1. Cd4HgS4Te in Imm2, -1% biaxial strain in the (001) plane: HSE06 calculated VBM–CBM gap 1.00 eV